Simulation summary

[rev-vdW-DF2//r2SCAN+rVV10] Ru (10-10), bare, reaction MoCl5 → MoCl4* + Cl*, 0.92 nm² periodic slab model (remark: not checked against measurements; its electronic state is in doubt; r2SCAN+rVV10's magnetism here may be an artefact): reaction energy from the separated reactants to the adsorbed products = -7.62 eV
[rev-vdW-DF2//r2SCAN+rVV10] amorphous Al2O3 with 7.2×10¹⁴ OH/cm², reaction O-H* + MoCl5 → O-MoCl4* + HCl at a full inhibitor layer of octylphosphonic acid (bound by OctPO3H2 → OctPO3H2*; 4.5 per nm²), less one molecule per cell,, 1.11 nm² periodic slab model (remark: not checked against measurements; a product has no bond to the surface, and might desorb; a surface atom is drawn up, over an unknown barrier; one patch of a glass that a learned potential made; the reference layer relaxed to a lower form; the slab has a lower form): E(separated products) − E(separated reactants) = -0.47 eV
[rev-vdW-DF2//r2SCAN+rVV10] chlorinated m-HfO2(-111) (2.3 terminal Cl/nm², 6.9 bridging Cl/nm²), reaction Cl* + Hf(NMe2)4 → NMe2* + HfCl(NMe2)3 (Hf(NMe2)4 = tetrakis(dimethylamido)hafnium), 1.31 nm² periodic slab model (remark: not checked against measurements; includes the strain of a crowded layer): reaction energy from the separated reactants to the adsorbed products = -0.61 eV, E(separated products) − E(separated reactants) = -0.06 eV, energy required to desorb the gaseous product = 0.55 eV
[RPBE//r2SCAN+rVV10] clean TiN(100), reaction TiBr4 → TiBr3* + Br*, 1.16 nm² periodic slab model (remark: not checked against measurements): reaction energy from the separated reactants to the adsorbed products = -1.20 eV
[rev-vdW-DF2//r2SCAN+rVV10] bare Mo(110), reaction [C4H9O3P]H* + MoF6 → [C4H9O3P]MoF5* + HF at a full inhibitor layer of butylphosphonic acid (bound by BuPO3H2 → PC4H10O3* + ½ H2; 5.9 per nm²), less one molecule per cell,, 1.54 nm² cell (remark: not checked against measurements; the reference layer relaxed to a lower form): E(separated products) − E(separated reactants) = -0.32 eV
[optB88-vdW//r2SCAN+rVV10] OCH3-terminated α-cristobalite SiO2(101) (4.9 OCH3/nm²), reaction C-H* + RuO4 → C-(RuO4·H)*, 1.63 nm² periodic slab model (remark: not checked against measurements): E(adsorbed products) − E(separated reactants), with the surface annealed = -1.47 eV
[RPBE//r2SCAN+rVV10] bare β-Mo2N(001), reaction MoO2Cl2 → MoO2Cl* + Cl*, 1.44 nm² periodic slab model (remark: not checked against measurements; its electronic state is in doubt; r2SCAN+rVV10's magnetism here may be an artefact; the slab has a lower form): reaction energy from the separated reactants to the adsorbed products = -2.92 eV
[HSE06-D3(BJ)//r2SCAN+rVV10] La2O3(0001) (hexagonal, hydroxylated, 10.0 OH/nm²), reaction [C4H9S]* + MoCl5 → Cl* + [C4H9S]MoCl4 at a full inhibitor layer of butanethiol (bound by BuSH + OH* → C4H9S* + H2O; 5.8 per nm²), 1.20 nm² periodic slab model (remark: not checked against measurements; other bonds change too; the slab has a lower form; the surface has many forms, and lower ones may exist): E(separated products) − E(separated reactants) = -0.81 eV
[r2SCAN+rVV10] a-MoO3 with 4.1 OH/nm² (Mo native oxide model), reaction O-H* + Hf(NMe2)4 → O-Hf(NMe2)3* + HNMe2 (Hf(NMe2)4 = tetrakis(dimethylamido)hafnium) at a full inhibitor layer of pyridine (bound by pyridine → C5H4N* + H*; 2.0 per nm²), less one molecule per cell,, 1.46 nm² periodic slab model (remark: not checked against measurements; one patch of a glass that a learned potential made): reaction energy from the separated reactants to the adsorbed products = -2.20 eV
[rev-vdW-DF2//r2SCAN+rVV10] β-Si3N4(0001) with 6.0 Si-H and 6.0 NH per nm², reaction N-H* + Ru(EtCp)2 → N-Ru(EtCp)* + EtCpH (Ru(EtCp)2 = bis(ethylcyclopentadienyl)ruthenium), 1.50 nm² cell (remark: not checked against measurements; the gaseous product is hardly bound there): reaction energy from the separated reactants to the adsorbed products = 1.93 eV
[r2SCAN+rVV10] 2×1 reconstruction of Si(100) with one NH2 and one H coadsorbed on each dimer and NH2 at the same end of every dimer in a row, reaction Si-H* + RuO4 → Si-(RuO4·H)*, 1.18 nm² periodic slab model (remark: not checked against measurements): E(adsorbed products) − E(separated reactants), with the surface annealed = -4.33 eV
[optB88-vdW//r2SCAN+rVV10] Pt (111), bare, reaction Hf(NMe2)4 → Hf(NMe2)3* + NMe2* (Hf(NMe2)4 = tetrakis(dimethylamido)hafnium) at a full inhibitor layer of pyridine (bound by pyridine → C5H4N* + ½ H2; 4.2 per nm²), less one molecule per cell,, 1.67 nm² periodic slab model (remark: not checked against measurements): reaction energy from the separated reactants to the adsorbed products = 0.97 eV